Calculated properties

Q: What does PBEsol ΔSCF on r²SCAN geometries give for an Al atom (bonded to 1 O at 1.90 Å and 7 Ti at 2.73 to 3.10 Å; in the electrode's outer plane) in a stack of monoclinic HfO2(001) between Ti3AlC(001) electrodes (remark: atoms' shifts narrowly missed their lab check; one small model of the interface; the stack's own moments are left out)?
A: The BE(Al 2p) from the Fermi level after calibration against a single measured line is 73.07 eV.

Task: estimate the ωB97X-D3(BJ) result for gaseous SbBr2 (name: antimony dibromide).
Answer: harmonic vibrational frequency of mode 1 of 3 (ascending order) 87 cm⁻¹, harmonic vibrational frequency of mode 2 of 3 (ascending order) 270 cm⁻¹ and harmonic vibrational frequency of mode 3 of 3 (ascending order) 278 cm⁻¹